At the PBEsol ΔSCF on r2SCAN+rVV10 geometries level, a surface Hf atom (bonded to 6 O, and to F of the adsorbate; 3.3 Å below the adsorbate-free surface's top heavy atom) beside intact adsorbed CH2F2 on amorphous HfO<sub>2</sub> with a surface OH density of 6.7 nm⁻² (adsorbed at a surface density of 0.84 × 10¹⁴ per cm²) (remark: its lab check passed, but had no case like this; one small patch, and a learned potential made the glass; its calibration, in a metal, may not carry over; less sure for a transition metal in a compound) shows a core-level Hf 4f7/2 binding energy (from the vacuum level of the adsorbate-free surface, calibrated to one measured line) of 20.51 eV.